Computed values

## corundum-type Ga₂O₃, Sb dopant on a Ga site, q = +2, defect density 1×10²⁰ cm⁻³, without phonon-carrier scattering, orientational average
HSE06 (partly with r²SCAN force constants) + T-matrix and Boltzmann transport results
remark: the same calculation in r2SCAN missed its lab check on dopants that give free carriers; the defect's scattering is probably a little low
lattice thermal conductivity reduction at room temperature: 6.2 %
added lattice thermal resistivity Δ(1/κ_L) at room temperature: 4.5 m K/kW

## GaInZnO₄ (R3m), Hf dopant on an In site, ordered structure, charge state +1, phonon-carrier scattering neglected, defect concentration 1×10²⁰ cm⁻³, directionally averaged
r²SCAN + T-matrix and Boltzmann transport results
remark: this method missed its lab check on dopants that give free carriers; the defect's scattering is probably a little low; the real, disordered material conducts heat much less well; probably a little high, from the phonon mesh
lattice thermal conductivity reduction at room temperature: 12 %
added lattice thermal resistivity Δ(1/κ_L) at room temperature: 5.5 m K/kW

## monoclinic HfO₂ (P2₁/c), F dopant on an O site, three-coordinate oxygen site, charge state -1, defect density 1 × 10^20 cm^-3, without electron-phonon scattering, orientationally averaged
HSE06 (partly with r²SCAN force constants) + T-matrix and Boltzmann transport results
remark: the same calculation in r2SCAN missed its lab check on dopants that give free carriers; the defect's scattering is probably a little low; the change in the bonds probably reaches beyond the atoms calculated; the host's anharmonic force constants fit less well than usual
lattice thermal conductivity reduction at room temperature: 12 %
added lattice thermal resistivity Δ(1/κ_L) at room temperature: 10 m K/kW

## 4H-SiC, Sb dopant on a Si site, 4H, hexagonal silicon site, +1 charge state, defect density 1e20 cm⁻³, electron-phonon scattering neglected, isotropic average
HSE06 (partly with r²SCAN force constants) + T-matrix and Boltzmann transport results
remark: the same calculation in r2SCAN missed its lab check on dopants that give free carriers; the defect's scattering is probably a little low; from a small supercell, whose images affect the defect strongly
lattice thermal conductivity reduction at room temperature: 63 %
added lattice thermal resistivity Δ(1/κ_L) at room temperature: 3.6 m K/kW